r2SCAN+rVV10 predicts that tetragonal PdCrO4(110) surface (I4_1md, no. 109) (film thickness 8.9 Å) has a density of states within about 0.2 eV of the Fermi energy of 0.182 states/eV per atom, a spin polarisation in the vicinity of the Fermi level of 99.39 % and a largest single-site spin moment (m_max) of 1.870 μB.

PBEsol gives orthorhombic ScNb2B4 (Immm, no. 71) a density of states within about 0.2 eV of the Fermi energy of 0.238 states/eV per atom, a VRH shear modulus G of 217.4 GPa, a Hill-averaged Young's modulus of 505.4 GPa, a VRH Poisson's ratio of 0.162, a longitudinal acoustic velocity (polycrystalline average) of 9.349 km s⁻¹ and a transverse sound velocity vt of the polycrystalline aggregate of 5.938 km s⁻¹.

r2SCAN gives tetragonal NbIr2(101) surface (I4_1/amd, no. 141) (film thickness 7.7 Å) a density of states within about 0.2 eV of the Fermi energy of 0.742 states/eV per atom.

HSE06 predicts that orthorhombic Ag5Cu4(010) surface (Fmm2, no. 42) (film thickness 17.6 Å) has a density of states within about 0.2 eV of the Fermi energy of 0.206 states/eV per atom.

r2SCAN gives hexagonal Ti4AlSiC2(11-20) surface (P-6m2, no. 187) (film thickness 4.5 Å) a density of states within about 0.2 eV of the Fermi energy of 0.604 states/eV per atom.

r2SCAN+SOC predicts that tetragonal Zr2CrZn(110) surface (P4/mmm, no. 123) (film thickness 9.2 Å) has a density of states within about 0.2 eV of the Fermi energy of 0.723 states/eV per atom, a largest single-site spin moment (m_max) of 3.419 μB and a magnitude of the largest atomic orbital magnetic moment of 0.025 μB.

optB88-vdW predicts that hexagonal CrRh5 (P-62m, no. 189) has a density of states within about 0.2 eV of the Fermi energy of 1.193 states/eV per atom.

HSE06 gives a (10-10)-oriented film of Ca3RhIn3Ge2 (~13 Å thick, indexed on the ordered crystal's axes, outermost Ca replaced by Y) a density of states within about 0.2 eV of the Fermi energy of 0.444 states/eV per atom.

PBEsol predicts that tetragonal BaRuZnP (P4/nmm, no. 129) has a density of states within about 0.2 eV of the Fermi energy of 0.475 states/eV per atom, a C11 of 113.5 GPa, a C12 of 48.64 GPa, a C13 of 29.63 GPa, a C33 of 61.05 GPa and a C44 of -4.01 GPa.

SG4 predicts that trigonal Sc2Hf3N4(10-10) surface (P-3m1, no. 164) (film thickness 11.0 Å) has a density of states within about 0.2 eV of the Fermi energy of 0.501 states/eV per atom.

HSE06 gives SrMg2AuGa (I4mm) a density of states within about 0.2 eV of the Fermi energy of 0.557 states/eV per atom.

HISS gives a (110) film of HfCu2In (about 9 Å thick, with Ni for the outermost Cu) a density of states within about 0.2 eV of the Fermi energy of 0.455 states/eV per atom.

HSE06 gives hexagonal Ba2Mg6Sn3(10-10) surface (P-62m, no. 189) (film thickness 7.6 Å) a density of states within about 0.2 eV of the Fermi energy of 0.289 states/eV per atom.

LDA gives tetragonal CaNi4Sb2(100) surface (P4_2/mnm, no. 136) (film thickness 3.8 Å) a density of states within about 0.2 eV of the Fermi energy of 1.368 states/eV per atom.

PBEsol gives tetragonal CoPdNi2(110) surface (P4/mmm, no. 123) (film thickness 7.3 Å) a density of states within about 0.2 eV of the Fermi energy of 1.321 states/eV per atom, a spin polarisation in the vicinity of the Fermi level of -68.47 % and a largest single-site spin moment (m_max) of 1.944 μB.

PBEsol predicts that rhombohedral RuPt2Au(11-20) surface (R-3m, no. 166) (film thickness 6.9 Å) has a density of states within about 0.2 eV of the Fermi energy of 1.443 states/eV per atom.

r2SCAN predicts that tetragonal WMnNi2(100) surface (I4/mmm, no. 139) (film thickness 7.1 Å) has a density of states within about 0.2 eV of the Fermi energy of 0.643 states/eV per atom, a spin polarisation in the vicinity of the Fermi level of -33.36 % and a largest single-site spin moment (m_max) of 4.023 μB.

r2SCAN gives monoclinic Co2Pd3Ni4(001) surface (C2/m, no. 12) (film thickness 22.0 Å) a density of states within about 0.2 eV of the Fermi energy of 0.947 states/eV per atom, a spin polarisation in the vicinity of the Fermi level of -73.93 % and a largest single-site spin moment (m_max) of 2.250 μB.

LDA predicts that tetragonal ZrNi4P2(001) surface (P4_2/mnm, no. 136) (film thickness 7.1 Å) has a density of states within about 0.2 eV of the Fermi energy of 0.773 states/eV per atom.

vdW-DF3-opt1 predicts that MoPd4 (R-3m) has a density of states within about 0.2 eV of the Fermi energy of 1.218 states/eV per atom.

LDA predicts that the (11-20) surface of MgHfAs2 (R3m) (9.5 Å film) has a density of states within about 0.2 eV of the Fermi energy of 0.243 states/eV per atom.

r2SCAN predicts that orthorhombic Ta4Au(001) surface (Fmmm, no. 69) (film thickness 11.3 Å) has a density of states within about 0.2 eV of the Fermi energy of 0.852 states/eV per atom.

r2SCAN+rVV10 gives 1T-TaTe2 (P-3m1, no. 164) a density of states within about 0.2 eV of the Fermi energy of 0.574 states/eV per atom and a ⟨vF⟩ of 5.206 10⁵ m/s.

HSE06 gives monoclinic FeIr2(001) surface (C2/m, no. 12) (film thickness 12.1 Å) (remark: not the ground state) a density of states within about 0.2 eV of the Fermi energy of 0.574 states/eV per atom, a spin polarisation in the vicinity of the Fermi level of -4.19 % and a largest single-site spin moment (m_max) of 3.669 μB.